Simulation summary

Task: estimate the r²SCAN result for tetragonal Sm2Pd2In (space group P4/mbm, no. 127).
Answer: reflectance (λ = 450 nm) 48 %, reflectance (λ = 550 nm) 46 %, reflectance (λ = 633 nm) 50 % and reflectance (λ = 650 nm) 50 %

Task: estimate the r²SCAN result for Th4Ge3N2 (space group C2/m).
Answer: reflectance (λ = 450 nm) 44 %, reflectance (λ = 550 nm) 40 %, reflectance (λ = 633 nm) 43 % and reflectance (λ = 650 nm) 44 %

Q: What does r²SCAN give for tetragonal Os2Al3 (space group I4/mmm, no. 139)?
A: The reflectance (λ = 450 nm) is 38 %, the reflectance (λ = 550 nm) is 38 %, the reflectance (λ = 633 nm) is 33 % and the reflectance (λ = 650 nm) is 32 %.

Task: estimate the r²SCAN result for tetragonal Sr2CaAu4Al3 (space group P-4m2, no. 115).
Answer: reflectance (λ = 450 nm) 61 %, reflectance (λ = 550 nm) 66 %, reflectance (λ = 633 nm) 72 % and reflectance (λ = 650 nm) 72 %

Task: estimate the r²SCAN result for orthorhombic BaOs2Si2 (space group Fddd, no. 70).
Answer: reflectance (λ = 450 nm) 44 %, reflectance (λ = 550 nm) 41 %, reflectance (λ = 633 nm) 39 % and reflectance (λ = 650 nm) 38 %

Task: estimate the r²SCAN result for tetragonal Sr2Pd4ZnAs3 (space group P-4m2, no. 115).
Answer: reflectance (λ = 450 nm) 36 %, reflectance (λ = 550 nm) 53 %, reflectance (λ = 633 nm) 58 % and reflectance (λ = 650 nm) 57 %

Q: What does r²SCAN give for WFe2B4 (space group Immm)?
A: The reflectance (λ = 450 nm) is 50 %, the reflectance (λ = 550 nm) is 53 %, the reflectance (λ = 633 nm) is 54 % and the reflectance (λ = 650 nm) is 54 %.

Q: What does r²SCAN give for orthorhombic ScPdGe (space group Pnma, no. 62)?
A: The reflectance (λ = 450 nm) is 46 %, the reflectance (λ = 550 nm) is 46 %, the reflectance (λ = 633 nm) is 49 % and the reflectance (λ = 650 nm) is 50 %.

Task: estimate the r²SCAN result for Y3Pd2Al4 (space group C2/m).
Answer: reflectance (λ = 450 nm) 41 %, reflectance (λ = 550 nm) 54 %, reflectance (λ = 633 nm) 59 % and reflectance (λ = 650 nm) 61 %

Task: estimate the r²SCAN result for orthorhombic Ba2Ga5Ge (space group Cmcm, no. 63).
Answer: reflectance (λ = 450 nm) 55 %, reflectance (λ = 550 nm) 52 %, reflectance (λ = 633 nm) 53 % and reflectance (λ = 650 nm) 53 %

Q: What does r²SCAN give for cubic Fe2ZrGe (space group Fm-3m, no. 225)?
A: The reflectance (λ = 450 nm) is 43 %, the reflectance (λ = 550 nm) is 42 %, the reflectance (λ = 633 nm) is 47 % and the reflectance (λ = 650 nm) is 47 %.

Task: estimate the r²SCAN+rVV10 result for orthorhombic Ba2RhAs (space group Amm2, no. 38).
Answer: reflectance (λ = 450 nm) 42 %, reflectance (λ = 550 nm) 46 %, reflectance (λ = 633 nm) 45 % and reflectance (λ = 650 nm) 47 %

Task: estimate the r²SCAN result for rhombohedral Sc2ZrS (space group R3m, no. 160).
Answer: reflectance (λ = 450 nm) 46 %, reflectance (λ = 550 nm) 49 %, reflectance (λ = 633 nm) 54 % and reflectance (λ = 650 nm) 55 %

Q: What does r²SCAN give for tetragonal Rh3AgZn4 (space group P4/mmm, no. 123)?
A: The reflectance (λ = 450 nm) is 53 %, the reflectance (λ = 550 nm) is 55 %, the reflectance (λ = 633 nm) is 56 % and the reflectance (λ = 650 nm) is 56 %.

Q: What does r²SCAN+rVV10 give for Sc2SnTe (space group I41/amd)?
A: The reflectance (λ = 450 nm) is 43 %, the reflectance (λ = 550 nm) is 44 %, the reflectance (λ = 633 nm) is 44 % and the reflectance (λ = 650 nm) is 44 %.

Q: What does r²SCAN+rVV10 give for HfZrBiSb (space group P-6m2)?
A: The reflectance (λ = 450 nm) is 46 %, the reflectance (λ = 550 nm) is 45 %, the reflectance (λ = 633 nm) is 48 % and the reflectance (λ = 650 nm) is 49 %.

Task: estimate the r²SCAN result for orthorhombic V3Fe2Pt3 (space group Immm, no. 71).
Answer: reflectance (λ = 450 nm) 60 %, reflectance (λ = 550 nm) 56 %, reflectance (λ = 633 nm) 56 % and reflectance (λ = 650 nm) 55 %

Q: What does r²SCAN+U give for tetragonal Sr2MnRhO6 (space group I4/m, no. 87)?
A: The reflectance (λ = 450 nm) is 27 %, the reflectance (λ = 550 nm) is 28 %, the reflectance (λ = 633 nm) is 29 % and the reflectance (λ = 650 nm) is 28 %.

Task: estimate the r²SCAN result for La6YAg5 (space group Cmmm).
Answer: reflectance (λ = 450 nm) 48 %, reflectance (λ = 550 nm) 59 %, reflectance (λ = 633 nm) 63 % and reflectance (λ = 650 nm) 63 %

Task: estimate the r²SCAN result for rhombohedral Y8CAs4S3 (space group R-3m, no. 166).
Answer: reflectance (λ = 450 nm) 28 %, reflectance (λ = 550 nm) 29 %, reflectance (λ = 633 nm) 27 % and reflectance (λ = 650 nm) 27 %

Task: estimate the r²SCAN+rVV10 result for hexagonal La2NiBeI (space group P-6m2, no. 187).
Answer: reflectance (λ = 450 nm) 43 %, reflectance (λ = 550 nm) 49 %, reflectance (λ = 633 nm) 43 % and reflectance (λ = 650 nm) 43 %

Q: What does r²SCAN give for orthorhombic Sr2ZnGa5 (space group Cmcm, no. 63)?
A: The reflectance (λ = 450 nm) is 58 %, the reflectance (λ = 550 nm) is 57 %, the reflectance (λ = 633 nm) is 55 % and the reflectance (λ = 650 nm) is 55 %.

Task: estimate the r²SCAN result for rhombohedral Ca2AgAtO6 (space group R3, no. 146).
Answer: reflectance (λ = 450 nm) 12 %, reflectance (λ = 550 nm) 15 %, reflectance (λ = 633 nm) 12 % and reflectance (λ = 650 nm) 12 %

Task: estimate the r²SCAN result for trigonal Y2PdGa6 (space group P-3m1, no. 164).
Answer: reflectance (λ = 450 nm) 60 %, reflectance (λ = 550 nm) 58 %, reflectance (λ = 633 nm) 61 % and reflectance (λ = 650 nm) 61 %

Q: What does r²SCAN give for orthorhombic Nb2AuB2 (space group Cmmm, no. 65)?
A: The reflectance (λ = 450 nm) is 45 %, the reflectance (λ = 550 nm) is 48 %, the reflectance (λ = 633 nm) is 51 % and the reflectance (λ = 650 nm) is 51 %.

Task: estimate the r²SCAN result for orthorhombic Mg5Au2In2 (space group Cmce, no. 64).
Answer: reflectance (λ = 450 nm) 83 %, reflectance (λ = 550 nm) 83 %, reflectance (λ = 633 nm) 82 % and reflectance (λ = 650 nm) 82 %

Q: What does r²SCAN give for orthorhombic Y3IrSn (space group Cmcm, no. 63)?
A: The reflectance (λ = 450 nm) is 43 %, the reflectance (λ = 550 nm) is 50 %, the reflectance (λ = 633 nm) is 51 % and the reflectance (λ = 650 nm) is 51 %.

Q: What does r²SCAN give for rhombohedral Sc3PuS4 (space group R-3m, no. 166)?
A: The reflectance (λ = 450 nm) is 31 %, the reflectance (λ = 550 nm) is 54 %, the reflectance (λ = 633 nm) is 63 % and the reflectance (λ = 650 nm) is 64 %.

Q: What does r²SCAN give for hexagonal Tc3Ru (space group P63/mmc, no. 194)?
A: The reflectance (λ = 450 nm) is 68 %, the reflectance (λ = 550 nm) is 61 %, the reflectance (λ = 633 nm) is 62 % and the reflectance (λ = 650 nm) is 62 %.

Q: What does r²SCAN give for Y3Ru2Zn4 (space group C2/m)?
A: The reflectance (λ = 450 nm) is 56 %, the reflectance (λ = 550 nm) is 56 %, the reflectance (λ = 633 nm) is 58 % and the reflectance (λ = 650 nm) is 59 %.

Task: estimate the r²SCAN result for tetragonal TcRh6Sn (space group P4/mmm, no. 123).
Answer: reflectance (λ = 450 nm) 73 %, reflectance (λ = 550 nm) 72 %, reflectance (λ = 633 nm) 75 % and reflectance (λ = 650 nm) 75 %

Task: estimate the r²SCAN result for hexagonal divanadium nitride.
Answer: reflectance (λ = 450 nm) 55 %, reflectance (λ = 550 nm) 59 %, reflectance (λ = 633 nm) 59 % and reflectance (λ = 650 nm) 59 %